PBEsol predicts that the band of the O-H stretch of OH bonded to Si (2 modes per cell) at the reacting site before the step O-H* + SiMe3(NC4H8) → O-SiMe2(NC4H8)* + CH4 on a-SiO₂ (4.1 OH/nm²) (in-plane cell area of 1.5 nm²) (remark: one small patch, and a learned potential made the glass) has a ⟨d⟩ of the stretching bonds of 0.970 Å.